ferroelectric orthorhombic HfO2, complex formed by a La atom occupying a Hf lattice site and a Ta atom occupying a Hf lattice site, charge -1, spin 1/2, about C1 symmetry, nucleus: Hf with 7 O at 2.03 to 2.27 Å, 3.43 Å from the atom with the most spin | DD-PBE0 on HSE06 geometries (remark: hardly checked against measurements for such a metal; the electron may be partly the host's own; the isotropic part lacks core polarization) | A_iso(¹⁷⁷Hf): 6.07 MHz | axial part (A∥ − A_iso)/2 of the ¹⁷⁷Hf hyperfine tensor: 0.22 MHz